Computed values

[DD-PBE0 on HSE06 geometries] β-Si3N4 (P6_3/m), titanium–vacancy complex (TiSi–VN), q = 0, S = 1/2, 3-fold coordinated N site with a mean Si–N distance of 1.73 Å, approximate Cs symmetry: total net spin on nitrogen atoms = 0.16 electrons, total net spin on silicon atoms = 0.21 electrons, total net spin on titanium atoms = 0.63 electrons